{"formula": "GaAlZn3CdAg2S8", "sg": "P1", "xc": "BLYP+D3", "mean atomic volume [Å³ per atom]": 21}
{"formula": "Ag2PdY3", "sg": "P4/mmm", "xc": "HISS", "electronic density of states near the Fermi level (within about 0.4 eV) [states/eV per atom]": 0.559}
{"formula": "CdMgSe2", "sg": "P-4m2", "case": "-0.75% biaxial strain in the (100) plane", "xc": "r2SCAN+D4", "mean high-frequency relative permittivity": 5.203, "directionally averaged long-wavelength refractive index": 2.281}
{"formula": "Na6TePo2", "sg": "Immm", "xc": "r2SCAN+D3(BJ)-ATM", "mean high-frequency relative permittivity": 4.313, "directionally averaged long-wavelength refractive index": 2.077}
{"formula": "Ga6SbAs5", "sg": "Cm", "xc": "GGA-PBEsol", "bulk elastic modulus [GPa]": 61}
{"formula": "Ag2GeCdCl6", "sg": "R3", "xc": "SCAN", "calculated lowest direct bandgap [eV]": 3.006}
{"formula": "AlGa3P2Sb2", "sg": "R3m", "case": "+1.2% uniaxial strain along [11-20]", "xc": "r2SCAN+rVV10", "mean atomic volume [Å³ per atom]": 24}
{"formula": "ZnInAlS4", "sg": "I-4", "case": "on the lattice of ZnGaAlS4", "xc": "GGA-PBEsol", "calculated lowest direct bandgap [eV]": 2.204}
{"formula": "CdSnSiO5", "sg": "C2/c", "case": "-2.4% uniaxial strain along [001], other dimensions held", "xc": "HSEsol", "calculated bandgap energy [eV]": 4.2}
{"formula": "SrZn5", "sg": "P6/mmm", "case": "on the lattice of SrPt5", "xc": "GGA-PBEsol", "remark": "without LO-TO splitting", "highest-frequency Γ mode without LO–TO splitting [cm-1]": 192}
{"formula": "NbPb2YO6", "sg": "C2/m", "xc": "LDA", "average electron effective mass [m_0]": 0.34}
{"formula": "CsNaHgSe2", "sg": "I-4m2", "xc": "GGA-PBEsol", "elastic stiffness constant C13 [GPa]": 12.83, "elastic stiffness constant C33 [GPa]": 28.70, "elastic stiffness constant C44 [GPa]": 9.67, "ν (Hill average)": 0.264, "isotropic aggregate VP [km s⁻¹]": 2.555, "isotropic aggregate VS [km s⁻¹]": 1.448}
{"formula": "Sn2LaGe2", "sg": "P-3m1", "xc": "LDA", "mean atomic volume [Å³ per atom]": 25}
{"formula": "AgLaOSe", "sg": "P4/nmm", "case": "+2% uniaxial strain along [001], other dimensions held", "xc": "r2SCAN+D3(BJ)-ATM", "E(ε) − E(0) [meV atom⁻¹]": 2.170, "stress along the uniaxial loading direction (positive for tension) [GPa]": 1.736}
{"formula": "HfTe3", "sg": "P21/m", "xc": "LDA", "formation energy from the elements [eV per atom]": -0.6}
{"formula": "MgRbH2F", "sg": "P4/mmm", "xc": "HSE06", "calculated bandgap energy [eV]": 3.8}